Simulation summary

[r2SCAN+rVV10] trigonal Ti₃Se₂Te₄ in P3m1, No. 156 (remark: doubtful: it includes the strain energy of another functional's geometry): E_f = -1.0 eV per atom